Calculated properties

Task: estimate the DFT (r2SCAN) result for F4Sn (I4_1/a, #88) (600 K).
Answer: κL along a in a single 100 nm grain 1.7 W m⁻¹ K⁻¹, grain-interior phonon thermal conductivity parallel to b at 100 nm grain size 1.7 W m⁻¹ K⁻¹ and c-axis lattice thermal conductivity of a single 100 nm grain 2.6 W m⁻¹ K⁻¹

Task: estimate the r2SCAN+U result for CoGeO4Zn (P4_122, #91) (600 K).
Answer: κL along a in a single 100 nm grain 4.6 W m⁻¹ K⁻¹, grain-interior phonon thermal conductivity parallel to b at 100 nm grain size 4.6 W m⁻¹ K⁻¹ and c-axis lattice thermal conductivity of a single 100 nm grain 4.7 W m⁻¹ K⁻¹

Q: What does DFT (r2SCAN) give for Al2O7Rb2Sb2 (P-3m1, #164) (600 K)?
A: The κL along a in a single 100 nm grain is 1.7 W m⁻¹ K⁻¹, the grain-interior phonon thermal conductivity parallel to b at 100 nm grain size is 1.7 W m⁻¹ K⁻¹ and the c-axis lattice thermal conductivity of a single 100 nm grain is 0.82 W m⁻¹ K⁻¹.

Q: What does r2SCAN+U give for ClFeO3Sr2 (P4/nmm, #129) (300 K)?
A: The κL along a in a single 100 nm grain is 4.2 W m⁻¹ K⁻¹, the grain-interior phonon thermal conductivity parallel to b at 100 nm grain size is 4.2 W m⁻¹ K⁻¹ and the c-axis lattice thermal conductivity of a single 100 nm grain is 1.1 W m⁻¹ K⁻¹.

Task: estimate the r2SCAN+rVV10 result for NaPSn (P6_3mc, #186) (300 K).
Answer: κL along a in a single 100 nm grain 3.7 W m⁻¹ K⁻¹, grain-interior phonon thermal conductivity parallel to b at 100 nm grain size 3.7 W m⁻¹ K⁻¹ and c-axis lattice thermal conductivity of a single 100 nm grain 1.1 W m⁻¹ K⁻¹

Q: What does r2SCAN+rVV10 give for β-ReCl4 (P2/c) (at 300 K)?
A: The κL along a in a single 100 nm grain is 1.6 W m⁻¹ K⁻¹, the grain-interior phonon thermal conductivity parallel to b at 100 nm grain size is 0.40 W m⁻¹ K⁻¹ and the c-axis lattice thermal conductivity of a single 100 nm grain is 0.49 W m⁻¹ K⁻¹.

Task: estimate the r2SCAN+rVV10 result for Ba2GeSe2Te2 (P2_1/m, #11) (600 K).
Answer: κL along a in a single 100 nm grain 0.40 W m⁻¹ K⁻¹, grain-interior phonon thermal conductivity parallel to b at 100 nm grain size 0.49 W m⁻¹ K⁻¹ and c-axis lattice thermal conductivity of a single 100 nm grain 0.45 W m⁻¹ K⁻¹

Q: What does r2SCAN+rVV10 give for AlSb3Sr3 (Cmce, #64) (300 K)?
A: The κL along a in a single 100 nm grain is 0.93 W m⁻¹ K⁻¹, the grain-interior phonon thermal conductivity parallel to b at 100 nm grain size is 1.1 W m⁻¹ K⁻¹ and the c-axis lattice thermal conductivity of a single 100 nm grain is 1.2 W m⁻¹ K⁻¹.